DFT results

Vac<sub>Ru</sub> (q = 0) (next to 3 Pd, 2 Pt, 3 Ru and 5 Si) in Pd2 Pt1 Ru3 Si3 [Pm] (cell size N<sub>atoms</sub> = 36) was studied in HISS, where its density of states within about 0.4 eV of the Fermi level equals 0.391 states/eV per atom.